Simulation summary

Formula & Case & Functional & Remark & TS bond length of the reacting Si–F pair [angstrom] & TS bond length of the reacting Mo–O pair [angstrom] & TS bond length of the reacting Si–O pair [angstrom] & TS bond length of the reacting Mo–F pair [angstrom] \\
\hline
amorphous SiO2 with 4.1×10¹⁴ OH/cm² & reaction O-[C5H13O2Si]* + MoF6 → O-MoF5* + [C5H13O2Si]F at a full inhibitor layer of trimethoxy(propyl)silane (bound by Si(nPr)(OMe)3 + H* → SiC5H13O2* + CH4O; 2.8 per nm²), 1.45 nm² periodic slab model & r2SCAN+rVV10 & an unconfirmed saddle; one patch of a glass that a learned potential made; the slab has a lower form & 1.87 & 2.07 & 1.95 & 2.03 \\